DFT results

formula & symmetry & method & remark & highest optical phonon frequency at Γ [cm-1] \\
\hline
FeNi5Al2 & I4/mmm & GGA-PBEsol & without LO-TO splitting & 380 \\